Simulation summary

When the (021) facet of Hf3Mo2Si4 (P212121) is calculated with r2SCAN, the work function is 4.03 eV.
When Li60AgNb11O58(O2) (Pm) is calculated with HSE06, the computed band gap with SOC is 2.55 eV.
We ran HSE06 on Ba2TaAs3 (Cmcm) and found that its computed E_gap is 0.00 eV.
When Mo5P6 (Pm) is calculated with r2SCAN, the surface energy weighted by Wulff facet area fractions is 0.69 J/m², the area fraction of the dominant facet family in the Wulff shape is 78 %, the flatness of the equilibrium crystal habit is 6.42, the crystal elongation from the Wulff construction is 1, the equilibrium morphology sphericity is 0.54 and the formation energy of a 5 nm nanoparticle is -0.478 eV/atom.
We ran r²SCAN+rVV10 on CuIrTe4 (P21/c) and found that its magnetic moment per atom is 0.00 μ_B/atom.
We ran HSE06 on Ca3Sc2Ti3O12 (Ia-3d) and found that its computed E_gap is 5.76 eV.
We ran r2SCAN on Ta2NbC3 (Immm) and found that its G-modulus is 227 GPa and its Young's modulus is 555 GPa.
We ran r²SCAN+rVV10 on the (100) surface of Hg5In2S8 (I-4m2) and found that its specific surface energy is 0.45 J/m².
When CaO (I4/m) is calculated with r2SCAN, the energy of the next band above the CBM at the same k-point, relative to the CBM is 1.23 eV, the smallest energy separation to the next band among states near the valence band maximum is 0.00 eV, the hole effective mass in the lightest direction is 0.68 m_0, the maximum eigenvalue of the hole effective-mass tensor is 2.92 m_0, the depth of the highest opposite-spin valence state below the valence band maximum is 0.00 eV and the energy separation to the next band at the valence band maximum is 0.24 eV.
We ran r2SCAN on LaNd2O4 (R-3m) and found that its bulk modulus B is 132 GPa.
We ran HSE06 on AuSc17Ga6O36 (P1) and found that its computed band gap with SOC is 3.10 eV, its D_calc is 4.73 g/cm^3 and its E_compound − E_competing phases is 40 meV/atom.
When the (01-14) facet of Ba2Gd5Sb3Te4 (P3m1) is calculated with r2SCAN, the specific surface energy is 0.47 J/m².
When Na3VSe4 (R3c) is calculated with r²SCAN+rVV10, the D_calc is 3.74 g/cm^3, the E_compound − E_competing phases is -8 meV/atom and the cohesive energy E_c is 3.47 eV/atom.
When ZnGaPS (R3m) is calculated with HSE06, the computed E_g^dir is 2.90 eV and the computed band gap with SOC is 2.75 eV.
When ordered NiAs0.5P0.5 (P21/c) is calculated with r2SCAN, the bulk modulus B is 147 GPa.
We ran r²SCAN+U on Sr6Fe4O13 (Cmmm) and found that its largest site-resolved magnetic moment is 3.80 μ_B, its saturation magnetization is 0.00 T and its magnetic energy difference ΔE = E_other − E_FM (lowest-energy other order) is -16 meV per magnetic atom.